Computed values

DFT (PBEsol) predicts that Zr$_{2}$NbPd [P4/mmm] has a Debye temperature from elastic constants of 288.0 K.

r2SCAN meta-GGA predicts that Y$_{3}$Ag$_{2}$Ga [C2/m] has a Debye temperature from elastic constants of 252.5 K.

PET-OMat-S (machine-learned potential) gives TiVIn [I4mm] a Debye temperature from elastic constants of 299.1 K.

DFT (PBEsol) predicts that FrLiPo [P4/nmm] has a Debye temperature from elastic constants of 113.2 K.

PET-OMAD-S (machine-learned potential) predicts that GaAlPSb [Cm] has a Debye temperature from elastic constants of 319.1 K.

DFT (PBEsol) predicts that Y2Rh2In [Immm] has a Debye temperature from elastic constants of 256.3 K.

DFT (PBEsol) predicts that Ir$_{5}$RhAl$_{6}$ [Cmmm] has a Debye temperature from elastic constants of 419.6 K.

DFT (PBEsol) gives YHOSe [P21/m] a Debye temperature from elastic constants of 314.7 K.